Simulation summary

Boltzmann equation in the hybrid HSE06 predicts that Tb3GaTe2 (C2/m) (temperature: 300) has a mode-averaged relative phonon linewidth ⟨Γ/ω⟩ (HSE06 + BTE, 300 K) of 0.66 % and a relative coherence contribution to the lattice thermal conductivity at room temperature (BTE, HSE06) of 3.50 %. Boltzmann equation in the hybrid HSE06 predicts that MgNi2F6 (P-31m) (temperature: 300) has a mode-averaged relative phonon linewidth ⟨Γ/ω⟩ (HSE06 + BTE, 300 K) of 1.37 % and a relative coherence contribution to the lattice thermal conductivity at room temperature (BTE, HSE06) of 4.24 %. Boltzmann equation in the hybrid HSE06 predicts that Mg3 O5 Si1 (P63mc) (temperature: 300) has a mode-averaged relative phonon linewidth ⟨Γ/ω⟩ (HSE06 + BTE, 300 K) of 8.46 %. Boltzmann equation in the hybrid HSE06+D3 predicts that Cr1 F1 O1 (Pmmn) (temperature: 300) has a mode-averaged relative phonon linewidth ⟨Γ/ω⟩ (HSE06 + BTE, 300 K) of 0.56 % and a relative coherence contribution to the lattice thermal conductivity at room temperature (BTE, HSE06) of 0.22 %. Boltzmann equation in the hybrid HSE06 gives Cs2MnTe2 (Ibam) (temperature: 300) a mode-averaged relative phonon linewidth ⟨Γ/ω⟩ (HSE06 + BTE, 300 K) of 3.82 % and a relative coherence contribution to the lattice thermal conductivity at room temperature (BTE, HSE06) of 13.48 %. Boltzmann equation in the hybrid HSE06 predicts that GeSe2 (Fd-3m) (temperature: 300) has a mode-averaged relative phonon linewidth ⟨Γ/ω⟩ (HSE06 + BTE, 300 K) of 5.51 %. Boltzmann equation in the hybrid HSE06 gives Al4 Ba1 O7 (Pnma) (temperature: 300) a mode-averaged relative phonon linewidth ⟨Γ/ω⟩ (HSE06 + BTE, 300 K) of 3.05 % and a relative coherence contribution to the lattice thermal conductivity at room temperature (BTE, HSE06) of 31.45 %. Boltzmann equation in the hybrid HSE06 gives F11 Li4 O1 V3 (P1) (temperature: 300) a mode-averaged relative phonon linewidth ⟨Γ/ω⟩ (HSE06 + BTE, 300 K) of 6.59 % and a relative coherence contribution to the lattice thermal conductivity at room temperature (BTE, HSE06) of 42.61 %. Boltzmann equation in the hybrid HSE06+D3 predicts that BiSb (bismuth antimonide) (R3m) (temperature: 300) has a mode-averaged relative phonon linewidth ⟨Γ/ω⟩ (HSE06 + BTE, 300 K) of 0.91 % and a relative coherence contribution to the lattice thermal conductivity at room temperature (BTE, HSE06) of 0.53 %. Boltzmann equation in the hybrid HSE06 gives Cs1 F6 Mg1 V1 (Imma) (temperature: 300) a mode-averaged relative phonon linewidth ⟨Γ/ω⟩ (HSE06 + BTE, 300 K) of 4.04 % and a relative coherence contribution to the lattice thermal conductivity at room temperature (BTE, HSE06) of 31.28 %. Boltzmann equation in the hybrid HSE06 gives F6 Pd1 Sn1 (R-3) (temperature: 300) a mode-averaged relative phonon linewidth ⟨Γ/ω⟩ (HSE06 + BTE, 300 K) of 4.00 % and a relative coherence contribution to the lattice thermal conductivity at room temperature (BTE, HSE06) of 8.25 %. Boltzmann equation in the hybrid HSE06 predicts that Ag1 P1 Rb1 S3 (P-1) (temperature: 300) has a mode-averaged relative phonon linewidth ⟨Γ/ω⟩ (HSE06 + BTE, 300 K) of 10.73 %. Boltzmann equation in the hybrid HSE06 predicts that Ca3 Na1 O6 Ru1 (R-3c) (temperature: 300) has a mode-averaged relative phonon linewidth ⟨Γ/ω⟩ (HSE06 + BTE, 300 K) of 2.30 % and a relative coherence contribution to the lattice thermal conductivity at room temperature (BTE, HSE06) of 12.00 %. Boltzmann equation in the hybrid HSE06 predicts that ScCrO3 (scandium chromite) (Pnma) (temperature: 300) has a mode-averaged relative phonon linewidth ⟨Γ/ω⟩ (HSE06 + BTE, 300 K) of 2.41 % and a relative coherence contribution to the lattice thermal conductivity at room temperature (BTE, HSE06) of 12.14 %. Boltzmann equation in the hybrid HSE06 gives rhombohedral bismuth iron oxide (R3c) (temperature: 300) a mode-averaged relative phonon linewidth ⟨Γ/ω⟩ (HSE06 + BTE, 300 K) of 4.97 % and a relative coherence contribution to the lattice thermal conductivity at room temperature (BTE, HSE06) of 16.44 %. Boltzmann equation in the hybrid HSE06 predicts that Al2 Cl1 Ga1 Na4 O12 Si3 (Cc) (temperature: 300) has a mode-averaged relative phonon linewidth ⟨Γ/ω⟩ (HSE06 + BTE, 300 K) of 2.29 % and a relative coherence contribution to the lattice thermal conductivity at room temperature (BTE, HSE06) of 11.00 %. Boltzmann equation in the hybrid HSE06 predicts that Na2Sr3I8 (C2/m) has a mode-averaged relative phonon linewidth ⟨Γ/ω⟩ (HSE06 + BTE, 300 K) of 11.49 %. Boltzmann equation in the hybrid HSE06 gives CuBC4N4 (copper(I) tetracyanoborate) (P-43m) (temperature: 300) a mode-averaged relative phonon linewidth ⟨Γ/ω⟩ (HSE06 + BTE, 300 K) of 9.50 %. Boltzmann equation in the hybrid HSE06 gives Cr3 Fe1 Mn2 O8 (R-3m) (temperature: 300) a mode-averaged relative phonon linewidth ⟨Γ/ω⟩ (HSE06 + BTE, 300 K) of 0.86 % and a relative coherence contribution to the lattice thermal conductivity at room temperature (BTE, HSE06) of 1.26 %. Boltzmann equation in the hybrid HSE06 predicts that F6 Ga1 K2 Li1 (Fm-3m) (temperature: 300) has a mode-averaged relative phonon linewidth ⟨Γ/ω⟩ (HSE06 + BTE, 300 K) of 10.68 %. Boltzmann equation in the hybrid HSE06 predicts that Hg3 S2 Se1 (Cc) has a mode-averaged relative phonon linewidth ⟨Γ/ω⟩ (HSE06 + BTE, 300 K) of 7.08 %. Boltzmann equation in the hybrid HSE06 predicts that O6 Sc1 V2 (P21/c) (temperature: 300, grain: 50) has a mode-averaged relative phonon linewidth ⟨Γ/ω⟩ (HSE06 + BTE, 300 K) of 2.04 % and a relative coherence contribution to the lattice thermal conductivity at room temperature (BTE, HSE06) of 19.01 %. Boltzmann equation in the hybrid HSE06 gives La2ZrO5 (Pnma) a mode-averaged relative phonon linewidth ⟨Γ/ω⟩ (HSE06 + BTE, 300 K) of 10.25 %. Boltzmann equation in the hybrid HSE06 predicts that fluorite europous fluoride (temperature: 300) has a mode-averaged relative phonon linewidth ⟨Γ/ω⟩ (HSE06 + BTE, 300 K) of 4.74 % and a relative coherence contribution to the lattice thermal conductivity at room temperature (BTE, HSE06) of 4.03 %.